Crystal & System & Functional & Remark & Result \\
\hline
thermal ALD of Ni2Al3 on Al-terminated Ni2Al3(10-11) from Ni(EtCp)2, then AlCl3, then H2 & doses: 10 Pa for 2 s then 100 Pa for 10 s then 100 Pa for 10 s, with 5 s purges & a mean-field microkinetic model on optB88-vdW//rev-vdW-DF2 (worse than guessing on published processes) & this model missed its lab check; the model has no sink for the precursor's carbon, so any that stays limits growth; no growth of Ni2Al3, with solid C favoured; that may be false, as this functional puts deposition too far uphill; not yet steady & net Al growth per cycle (300 °C) -0.028 atoms/nm²; net Ni growth per cycle (300 °C) -0.018 atoms/nm²; net Al growth per cycle (400 °C) -0.063 atoms/nm²; net Ni growth per cycle (400 °C) -0.013 atoms/nm² \\
thermal ALD of RuAl on Al-terminated RuAl(100) from RuCl4, then Al(CH3)3 & doses: 10 Pa for 2 s then 100 Pa for 10 s, with 5 s purges & a mean-field microkinetic model on r²SCAN+rVV10//rev-vdW-DF2 (worse than guessing on published processes) & this model missed its lab check; growth from the precursor alone may be false; the precursor may be bound too weakly, as this method favours another spin; saturation is unsure, as dense layers rebuild the surface; the cycles deposit an excess of the co-reactant's metal, off the film's composition, with solid C favoured; the amount may depend on the film's assumed reach; the co-reactant alone keeps depositing its own metal; not yet steady; the outcome rests on a by-product's vapour pressure, which is very unsure & net Al growth per cycle (400 °C) 66 atoms/nm²; net Ru growth per cycle (400 °C) 5.7 atoms/nm² \\
thermal ALD of NiAl on Al-terminated NiAl(100) from Ni(iPr-dad)2, then Al(C2H5)3 & doses: 10 Pa for 2 s then 100 Pa for 10 s, with 5 s purges, iPr-dad: 1,4-diisopropyl-1,4-diazabutadiene & a mean-field microkinetic model on optB88-vdW//rev-vdW-DF2 (worse than guessing on published processes) & this model missed its lab check; the model has no sink for the precursor's carbon, so any that stays limits growth; no growth of NiAl, with solid C favoured; that may be false, as this functional puts deposition too far uphill; the co-reactant alone keeps depositing its own metal & net Al growth per cycle (100 °C) 0.00 atoms/nm²; net Ni growth per cycle (100 °C) 0.00 atoms/nm² \\
thermal ALD of CuAl on Al/Cu-terminated η2-CuAl(001) (axes b < c < a) from Cu(hfac)(cod), then AlI3, then H2 & doses: 10 Pa for 2 s then 100 Pa for 10 s then 100 Pa for 10 s, with 5 s purges, cod: 1,5-cyclooctadiene, hfac: hexafluoroacetylacetonate & a mean-field microkinetic model on optB88-vdW//rev-vdW-DF2 (worse than guessing on published processes) & this model missed its lab check; the precursor already loosens a ligand as it lands; the model has no sink for the precursor's carbon, so any that stays limits growth; saturation is unsure, as dense layers rebuild the surface; no growth of CuAl, with solid Al2O3 favoured; that may be false, as this functional puts deposition too far uphill; not yet steady & net Al growth per cycle (200 °C) -0.011 atoms/nm²; net Cu growth per cycle (200 °C) 0.00 atoms/nm² \\
thermal ALD of CuAl2 on Al/Cu-terminated θ-CuAl2(101) from Cu(P(CH3)3)(acac), then Al(N(CH3)2)3, then H2 & doses: 10 Pa for 2 s then 100 Pa for 10 s then 100 Pa for 10 s, with 5 s purges, acac: acetylacetonate & a mean-field microkinetic model on optB88-vdW//rev-vdW-DF2 (worse than guessing on published processes) & this model missed its lab check; growth from the precursor alone may be false; the precursor already loosens a ligand as it lands; the model has no sink for the precursor's carbon, so any that stays limits growth; saturation is unsure, as dense layers rebuild the surface; no growth of CuAl2, with solid Al2O3 favoured; that may be false, as this functional puts deposition too far uphill; the co-reactant alone keeps depositing its own metal & net Al growth per cycle (400 °C) 0.00 atoms/nm²; net Cu growth per cycle (400 °C) 0.00 atoms/nm² \\
thermal ALD of ZrAl3 on Al-terminated D023-ZrAl3(110) from Zr(N(CH3)2)3Cp, then Al(C2H5)3 & doses: 10 Pa for 2 s then 100 Pa for 10 s, with 5 s purges & a mean-field microkinetic model on r²SCAN+rVV10//rev-vdW-DF2 (worse than guessing on published processes) & this model missed its lab check; the model has no sink for the precursor's carbon, so any that stays limits growth; no growth of ZrAl3, with solid AlN favoured; that may be false, as this functional puts deposition too far uphill & net Al growth per cycle (300 °C) 0.053 atoms/nm²; net Zr growth per cycle (300 °C) 0.00 atoms/nm² \\